Simulation summary

LiThBiS in No. 129 by HSE -> theoretical least direct gap 0.57 eV, theoretical band gap with spin-orbit coupling 0.00 eV